First-principles data

Q: What does HSE06 give for the LaK$_{2}$O$_{6}$At(110) surface (Fm-3m, No. 225) (9.2 Å slab)?
A: The CBM depth below vacuum is 4.70 eV.

Q: What does HSE06 give for the β-NaFeO2-type CdGeN$_{2}$(010) surface (13.7 Å slab)?
A: The CBM depth below vacuum is 4.21 eV.

Q: What does HSE06 give for the (11-20) surface of Pb4SnSSe4 (R3m) (6.4 Å film)?
A: The CBM depth below vacuum is 3.74 eV.

Task: estimate the PBEsol result for the CuCsS(100) surface (Cmcm, No. 63) (7.9 Å slab).
Answer: CBM depth below vacuum 2.39 eV

Task: estimate the mTASK result for the (001) surface of MgCuP (P4/nmm) (6.1 Å film).
Answer: CBM depth below vacuum 0.62 eV

Task: estimate the vdW-DF-C09 result for the (010) surface of CdZn4Se3Te2 (Imm2) (6.3 Å film).
Answer: CBM depth below vacuum 3.76 eV

Q: What does PBEsol give for the Sn$_{3}$Ge$_{2}$Si(100) surface (I-4m2, No. 119) (8.6-Å-thick slab passivated with hydrogen)?
A: The CBM depth below vacuum is 3.69 eV.

Task: estimate the PBEsol+D3(BJ) result for the SrTe$_{3}$(100) surface (P-42$_{1}$m, No. 113) (3.9 Å slab).
Answer: CBM depth below vacuum 4.01 eV

Q: What does HSE06 give for the perovskite VGdO$_{3}$(100) surface (5.6 Å slab) (remark: not the ground state; doubtful)?
A: The CBM depth below vacuum is 2.17 eV.

Task: estimate the TASK result for a freestanding sheet of ScSCl (Pmmn, No. 59) (3-layer slab).
Answer: CBM depth below vacuum 4.22 eV

Q: What does EV93 give for the LiPF$_{6}$(110) surface (Fm-3m, No. 225) (12.9 Å slab)?
A: The CBM depth below vacuum is 2.06 eV.

Q: What does HSE06 give for the (100) surface of GeSc2Te4 (I-4m2) (14.6 Å film)?
A: The CBM depth below vacuum is 3.97 eV.

Task: estimate the LDA result for the (101) surface of HfO2 (P42/nmc) (5.8 Å film).
Answer: CBM depth below vacuum 2.85 eV
Measurements on HfO2 (phase not stated) find an electron affinity of 2.5 eV.

Q: What does PBEsol give for the PdKCsH$_{2}$(110) surface (I4mm, No. 107) (6.0 Å slab)?
A: The CBM depth below vacuum is 1.47 eV.

Task: estimate the r2SCAN+rVV10 result for the Gd2S3-type Sc$_{2}$O$_{3}$(100) surface (11.2 Å slab).
Answer: CBM depth below vacuum 3.86 eV

Q: What does LDA give for the LaKS$_{2}$(11-20) surface (R-3m, No. 166) (6.4 Å slab)?
A: The CBM depth below vacuum is 2.61 eV.

Task: estimate the HSEsol result for the (010) surface of In2Al2PSb3 (Cm) (8.7 Å film).
Answer: CBM depth below vacuum 3.86 eV

Task: estimate the rMS-RPBEl result for the AlHg$_{2}$AgSe$_{4}$(100) surface (I-42m, No. 121) (12.0 Å slab).
Answer: CBM depth below vacuum 4.74 eV

Task: estimate the r2SCAN result for the Ga$_{2}$InBAs$_{4}$(010) surface (Cm, No. 8) (3.9 Å slab).
Answer: CBM depth below vacuum 3.84 eV

Task: estimate the r2SCAN+D3(BJ) result for the (010) surface of SrYAgSTe2 (Cmcm) (7.1 Å film).
Answer: CBM depth below vacuum 2.44 eV

Q: What does PBEsol give for the HgCuO$_{2}$(010) surface (C2/m, No. 12) (9.0 Å slab)?
A: The CBM depth below vacuum is 4.68 eV.

Task: estimate the LDA result for the wurtzite LiBr(10-10) surface (P6$_{3}$mc, No. 186) (14.3 Å slab).
Answer: CBM depth below vacuum 2.84 eV

Task: estimate the HSE06 result for a (100)-oriented film of MgK$_{2}$GeSe$_{4}$ (~12 Å thick, indexed on the ordered crystal's axes, outermost Se replaced by S).
Answer: CBM depth below vacuum 3.02 eV

Q: What does r2SCAN give for the ZnCd$_{3}$S$_{2}$Te$_{2}$(11-20) surface (P3m1, No. 156) (4.3 Å slab)?
A: The CBM depth below vacuum is 3.28 eV.

Q: What does r2SCAN give for the (11-20) surface of AcScTeO6 (P312) (10.7 Å film)?
A: The CBM depth below vacuum is 3.88 eV.

Q: What does PBEsol give for the CsAsH$_{2}$(010) surface (Cm, No. 8) (8.9 Å slab)?
A: The CBM depth below vacuum is 1.64 eV.

Task: estimate the PBEsol+U result for the V$_{2}$HfCaO$_{8}$(100) surface (I-4m2, No. 119) (7.0 Å slab).
Answer: CBM depth below vacuum 4.20 eV

Task: estimate the optB88-vdW result for a freestanding sheet of Pt$_{2}$SnS$_{2}$Se$_{4}$ (C2/m, No. 12) (2-layer slab).
Answer: CBM depth below vacuum 4.77 eV

Task: estimate the PBEsol result for the TlSe-type InTlTe$_{2}$(101) surface (I4/mcm, No. 140) (5.4 Å slab).
Answer: CBM depth below vacuum 4.04 eV

Q: What does PBEsol give for a La-on-Y substitution (LaY) in a sheet of YI$_{3}$ (sublattice concentration 1/8)?
A: The CBM depth below vacuum is 3.61 eV.

Task: estimate the PBEsol result for the (11-20) surface of Al5P2Sb3 (R3m) (4.2 Å film).
Answer: CBM depth below vacuum 3.79 eV

Q: What does BEEF-vdW give for the PbY$_{2}$Te$_{4}$(001) surface (C2/m, No. 12) (13.6 Å slab)?
A: The CBM depth below vacuum is 5.07 eV.